r2SCAN meta-GGA gives monoclinic nickel aluminum oxide Ni₅Al₆O₁₄ (C2/m) a calculated band gap of 2.51 eV.

r2SCAN meta-GGA predicts that hexagonal strontium aluminum arsenide SrAl₂As₂ (P6₃/mmc) has a bulk modulus of 61 GPa.

r²SCAN+rVV10 gives triclinic Ge₄Se₃S (P-1) a density of 5.04 g/cm³, an energy above competing phases of 31 meV/atom and a cohesive energy of 3.65 eV/atom.

r²SCAN+rVV10 gives trigonal Mg₂Sb₃(BF₄)₄F₉ (P3) a density of 3.64 g/cm³, an energy above competing phases of 16 meV/atom and a cohesive energy of 4.76 eV/atom.

r²SCAN+rVV10 predicts that orthorhombic BiAsSe₃ (Pnma) has a bulk modulus of 27 GPa.

r2SCAN meta-GGA gives Nb19Ge5 (P2/m) a calculated band gap of 0.00 eV.

optB86b-vdW gives rhombohedral Nb₃As₂Te₂ (R3m) a formation energy of -0.58 eV/atom.

r2SCAN meta-GGA predicts that La₃Sc₂Ga₃O₁₂ garnet has a bulk modulus of 152 GPa.

G₀W₀@r²SCAN gives ZnIn3As3Te (R3m) (start: r²SCAN, carriers: electrons) an electron mass by G0W0, in the lightest direction of 0.05 mₑ, an electron mass by G0W0, in the heaviest direction of 0.06 mₑ, an assured density-of-states mass of the electrons by G0W0 of 0.05 mₑ, a complexity factor of the electrons by G0W0 of 0.9 and an assured complexity factor of the electrons by G0W0 of 0.9.

HSE06 hybrid DFT predicts that Tl3ReO6 (P-1) has a calculated least direct gap of 2.94 eV and a calculated band gap with spin-orbit coupling of 2.80 eV.

HSE06 hybrid DFT predicts that cubic GeSb₁₂O₂₀ (I23) has a magnetic moment of 0.00 μB/atom.

r2SCAN meta-GGA gives tetragonal Ti-Au-Al compound TiAuAl (I4mm) a bulk modulus of 141 GPa.

r2SCAN meta-GGA gives the (010) surface of orthorhombic hafnium zirconium nitride HfZrN (Cmmm) a surface energy of 2.27 J/m2.

r2SCAN meta-GGA gives the (100) surface of α-MnSe (Fm-3m) a surface energy of 0.36 J/m2.

HSE06 hybrid DFT gives Ti2PoO6 (P-1) a magnetic moment of 0.00 μB/atom.

r2SCAN meta-GGA predicts that orthorhombic potassium lanthanum molybdenum oxide K₂LaMoO₅ (Pnma) has a bulk modulus of 75 GPa.

DFT (PBEsol) gives the (105) surface of Rb2In2Sb2I (I4/mmm) a work function of 3.36 eV.

r2SCAN meta-GGA predicts that orthorhombic Cd₂SeS (Pmc2₁) has a lattice thermal conductivity in its best direction at 300 K by the Boltzmann equation in r2SCAN of 7.99 W/(m K) and a share of the lattice thermal conductivity in r2SCAN at 300 K that is left in grains of 50 nm of 30 %.

HSE06 hybrid DFT predicts that Y3NbO7 (C2221) has a birefringence at 193 nm on HSE06's bands of 0.174 and a refractive index at 193 nm on HSE06's bands of 2.38.

r²SCAN+rVV10 gives Ca8YBiS4F14 (P4mm) a calculated band gap of 0.65 eV.

r2SCAN meta-GGA gives tetragonal Ti-V-Tc compound TiVTc₂ (P4/mmm) a formation energy of -0.50 eV/atom.

r²SCAN+rVV10 gives orthorhombic Mg₃Te₂Se (Imm2) a formation energy of -1.16 eV/atom.

HSE06 hybrid DFT predicts that orthorhombic MnGe₇O₁₆ (Immm) has a calculated band gap of 3.31 eV.

r2SCAN meta-GGA gives the (011) surface of orthorhombic strontium gallium oxide SrGa₂O₄ (Pnma) a surface energy of 1.15 J/m2.